{"formula": "Zn₂SnO₄ (P₄₁₂₂), with 12.5% of Zn replaced by Ga (3.1 × 10^21 cm^-3)", "case": "periodically repeated neutral dopants, site with 6 O neighbors and point symmetry 2, r2SCAN lattice constants of the pristine host, no SOC", "xc": "TASK on r2SCAN geometries", "remark": "not checked against measurements; another form is close in energy, and other methods may prefer it", "Fermi level above the conduction band edge (undoped host with as many electrons in rigid bands) [eV]": 1.801, "density of states at the Fermi level (undoped host with as many electrons in rigid bands) [per eV per cm³]": 3.8e+21}
{"formula": "amorphous Al2O3 between TiN(001) electrodes with 5.2 more O per nm²", "case": "O atom (bonded to 1 Ti at 1.85 Å and 2 Al at 1.98 to 2.00 Å; bonded to the added Ti; 3.9 Å into the amorphous Al2O3 from the electrode's outer plane) at Ti on Al's site (2.2 Å into the amorphous Al2O3 from the electrode's outer plane) in a stack", "xc": "LAK ΔSCF on r2SCAN geometries", "remark": "atoms' shifts narrowly missed their lab check; one small model of the interface; the stack has a lower, rebuilt form; the shift's zero is unsure by a few tenths of an eV", "core-level O 1s binding-energy shift (relative to the mean line 3 to 5.5 Å from the metal in the amorphous Al2O3 without the defect) [eV]": -0.54}
{"formula": "amorphous SiO2 with 4.1 OH per nm²", "case": "band of the antisymmetric Si-O stretch of O bonded to two Si (the lower in wavenumber of 2 such; one mode per cell) at the reacting site after the step O-H* + O-SiMe2(NMe2)* → (O)2SiMe2* + HNMe2 (earlier: SiMe2(NMe2)2 binds at O-H and loses NMe2 as HNMe2), 1.5 nm² cell", "xc": "DFT (PBEsol)", "remark": "such values missed their lab check in r2SCAN+rVV10; one small patch, and a learned potential made the glass; the product may have lower forms", "harmonic wavenumber [cm-1]": 918}
{"formula": "*HfNF₂ → *HfNF + *F on the Hf/N-terminated HfN(100) facet", "xc": "RPBE//rev-vdW-DF2", "activation barrier from the adsorbed reactant [eV]": 1.12}